| crystal | symmetry | theory | result | expt. |
|---|---|---|---|---|
| Pt2NiAl | I4/mmm | DFT (r2SCAN) | mean Bader basin volume V_Bader of Pt 19.6 Å³; mean Bader basin volume V_Bader of Ni 10.5 Å³; mean Bader basin volume V_Bader of Al 4.9 Å³ | - |
| La2Pd3Si2 | C2/m | DFT (r2SCAN) | plasma frequency ω_p 3.81 eV; √⟨v_F²⟩ 4.68 ×10⁵ m/s; bulk resistivity × electron mean free path 16.8 ×10⁻¹⁶ Ω m²; minimum plasma frequency 2.71 eV; maximum Drude plasma frequency 5.27 eV; ρλ product along the best axis 9.09 ×10⁻¹⁶ Ω m² | - |
| MgGeO3 | Pmma | r2SCAN shifted to the HSE06 gap | zero-frequency electronic refractive index 1.73; optical dielectric constant 3.00; refractive index at 589 nm 1.76; birefringence Δn at long wavelengths 0.011; birefringence at 589 nm 0.011; Abbe no. 45 | MgGeO3 (phase not stated): refractive index 1.741 (at 589 nm, least principal value) |
| orthorhombic Sm3FeO6 | Cmc21, #36 | r2SCAN+U | mean Bader charge on samarium atoms 2.19 e; mean Bader charge on iron atoms 1.73 e; mean Bader charge on oxygen atoms -1.38 e | - |
| rhombohedral RbCeIn2Br6 | R3, #146 | r2SCAN+U | formation enthalpy -1.58 eV/atom | - |
| orthorhombic Nb5Ir | Cmmm, #65 | DFT (r2SCAN) | energy width ΔE of the hyperbolic window 0.00 eV; mean imaginary part of the interband dielectric function from 800 to 2500 nm 55 | - |
| hexagonal La2Ni7Al12 | P-6, #174 | DFT (r2SCAN) | Al 3p orbital occupancy per atom 2.3; occupied Al 3p band center relative to the Fermi level -3.70 eV | - |
| Ti3Mn2Pt | P4/mmm | DFT (r2SCAN) | D(E_F) with spin-orbit interaction 0.28 per eV per atom; E_coh (SOC) 4.72 eV/atom | - |
| orthorhombic BaIn2Sn6 | Immm, #71 | DFT (r2SCAN) | energy width ΔE of the hyperbolic window 0.00 eV; mean imaginary part of the interband dielectric function from 800 to 2500 nm 44 | - |
| 12H-Na2Ba6Mn2Ru2O17 | - | r2SCAN+U | K/μ 1.97; longitudinal wave velocity 4.92 km s⁻¹; v_t 2.71 km s⁻¹; Debye velocity 3.02 km s⁻¹; Debye characteristic temperature 364 K; minimum lattice thermal conductivity 0.94 W m⁻¹ K⁻¹ | - |
| monoclinic Sr3Au2Ge2 | C2/m, #12 | DFT (r2SCAN) | bare Drude plasma energy 2.83 eV; smallest principal value of unscreened ħω_p 1.64 eV; energy of the lowest-lying plasmon 11.24 eV; opaque-surface solar absorptance α_sol 54 %; light transmittance τ_v of a 10 nm layer 32 %; energy width ΔE of the hyperbolic window 0.00 eV | - |
| orthorhombic PtCu2Zn | Pmmn, #59 | DFT (r2SCAN) | Pt 5d PDOS at E_F (states/eV/Pt atom) 0.25; Cu 3d PDOS at E_F (states/eV/Cu atom) 0.11; Zn 3d PDOS at E_F (states/eV/Zn atom) 0.009 | - |
| tetragonal Sc2MgZrO | P4/mmm, #123 | DFT (r2SCAN) | incompressibility 101 GPa | - |
| triclinic RbBiGe2Cl8 | P-1, #2 | r2SCAN+rVV10 | Ge–Cl nearest-neighbor distance 2.28 Å; Bi–Cl nearest-neighbor distance 2.68 Å; Rb–Cl nearest-neighbor distance 3.17 Å | - |
| monoclinic Y5ScN6 | C2/m, #12 | DFT (r2SCAN) | r²SCAN energy gap without spin-orbit interaction 0.54 eV | - |
| rhombohedral YZrZn17 | R3m, #160 | DFT (r2SCAN) | smallest zinc–zinc separation d_min 2.49 Å; Zr–Zn nearest-neighbor distance 2.94 Å; Y–Zn nearest-neighbor distance 3.07 Å | - |